DFT results

Within r2SCAN+rVV10, a Hf atom (in C8H20HfN2; bonded to 2 N, and to 2 O of the surface) of the adsorbed product of the step O-Hf(NEt2)3* + H → O-Hf(NEt2)2* + HNEt2 (earlier: Hf(NEt2)4 binds at O-H and loses NEt2 as HNEt2) on α-cristobalite SiO2(101) with 4.9 single silanols per nm² (coverage 0.61 per nm²) (remark: the product may have lower forms) is found to have a distance from Hf to its nearest bonded N neighbour of 2.01 Å, a Hf-N bond length (max) of 2.02 Å, a length of the shortest bond from hafnium to surface oxygen of 1.97 Å, a longest Hf–O(surf) bond length of 2.48 Å and a z coordinate relative to the highest non-hydrogen atom of the slab without adsorbate of 1.3 Å.